r2SCAN run on MgLa2 (P4/mmm) finished: formation energy = -0.1 eV/atom
HSE06 run on ZrAgGa (P-6m2) (remark: doubtful: it includes the strain energy of another functional's geometry) finished: formation energy = -0.4 eV/atom
TPSS run on InAlLa6C2 (Fm-3m) finished: formation energy = -0.3 eV/atom
SevenNet-l3i5 (machine-learned potential) run on PbAgTeF (P4/nmm) finished: formation energy = -1.0 eV/atom
r2SCAN+rVV10 run on LuY2F3Br6 (C2/m) finished: formation energy = -3.0 eV/atom
r2SCAN run on GaAl3AsSb3 (Amm2) finished: formation energy = -0.3 eV/atom
r2SCAN run on ZrTaTi2N4 (I4/mmm) finished: formation energy = -1.7 eV/atom
PBEsol run on Hg3CdSe3Te (R3m) finished: formation energy = -0.3 eV/atom